Computed values

At the MEAM (force field) level, L11 CuPt in R-3m, #166 ((0001) biaxial strain, ε = +2%) shows a volume per atom of 14.0 A^3/atom.